Relaxed structures from a DFT study of Al(CH3) adsorbed on Al/Co-terminated CoAl(110) precovered with 7.7 Al(CH3) per nm²

They can include metastable forms and reference structures, such as a clean host or a free molecule. Learned potentials proposed many of the starting structures, and made any amorphous part.

A slab (Al40C8Co32H24), relaxed in rev-vdW-DF2 with the first 32 atoms held:
104
Lattice="9.8332 0 0 -3.2777 9.2708 0 0 0 25" pbc="T T F"
Al 0 0 6
Co 2.458 0 6
Al 4.917 0 6
Co 7.375 0 6
Co -0.819 2.318 6
Al 1.639 2.318 6
Co 4.097 2.318 6
Al 6.555 2.318 6
Al -1.639 4.635 6
Co 0.819 4.635 6
Al 3.278 4.635 6
Co 5.736 4.635 6
Co -2.458 6.953 6
Al 0 6.953 6
Co 2.458 6.953 6
Al 4.917 6.953 6
Co 0.819 1.159 8.007
Al 3.278 1.159 8.007
Co 5.736 1.159 8.007
Al 8.194 1.159 8.007
Al 0 3.477 8.007
Co 2.458 3.477 8.007
Al 4.917 3.477 8.007
Co 7.375 3.477 8.007
Co -0.819 5.794 8.007
Al 1.639 5.794 8.007
Co 4.097 5.794 8.007
Al 6.555 5.794 8.007
Al -1.639 8.112 8.007
Co 0.819 8.112 8.007
Al 3.278 8.112 8.007
Co 5.736 8.112 8.007
Co 2.459 0 10.02
Al 4.916 0.001 10.011
Co -0.818 2.318 10.02
Al 1.638 2.318 10.011
Co 4.098 2.317 10.021
Al 6.558 2.316 10.01
Al -1.64 4.636 10.011
Co 0.82 4.635 10.021
Al 3.28 4.633 10.01
Co 5.737 4.635 10.021
Co -2.458 6.952 10.021
Al 0.003 6.951 10.01
Co 2.459 6.953 10.021
Al 4.915 6.954 10.011
Al -3.275 9.269 10.01
Co 4.098 9.27 10.021
Al 8.216 1.143 11.987
Al 3.26 1.171 11.992
Al -0.018 3.489 11.992
Al 4.939 3.461 11.987
Al 1.661 5.779 11.987
Al 6.538 5.807 11.992
Al -1.617 8.096 11.987
Al 3.26 8.124 11.992
Co 0.821 1.158 12.093
Co 5.738 1.158 12.093
Co 2.46 3.475 12.093
Co 7.377 3.475 12.093
Co -0.818 5.793 12.093
Co 4.099 5.793 12.093
Co 0.821 8.111 12.093
Co 5.738 8.111 12.093
Al 4.796 0.085 13.967
Al 6.692 2.221 13.963
Al 1.518 2.403 13.967
Al 3.414 4.539 13.963
Al 8.074 4.721 13.967
Al 0.137 6.857 13.963
Al 4.796 7.038 13.967
Al -3.141 9.174 13.963
C 4.433 0.343 15.901
C 7.143 1.903 15.868
C 1.155 2.661 15.901
C 3.865 4.221 15.868
C 7.711 4.978 15.901
C 0.587 6.539 15.868
C 4.433 7.296 15.901
C -2.69 8.857 15.868
H 7.117 0.833 16.106
H 8.143 2.284 16.105
H 3.84 3.151 16.106
H 4.865 4.602 16.106
H 0.562 5.469 16.106
H 1.588 6.919 16.105
H -2.716 7.786 16.106
H -1.69 9.237 16.105
H 4.473 1.402 16.182
H 0.17 2.269 16.183
H 1.195 3.72 16.182
H 6.726 4.587 16.183
H -2.082 6.038 16.182
H 3.448 6.905 16.183
H 4.473 8.355 16.182
H 0.17 9.222 16.183
H 1.896 2.137 16.523
H -1.382 4.455 16.523
H 5.174 6.773 16.523
H 1.896 9.09 16.523
H 9.717 0.084 16.55
H 6.439 2.401 16.55
H 3.161 4.719 16.55
H -0.117 7.037 16.55
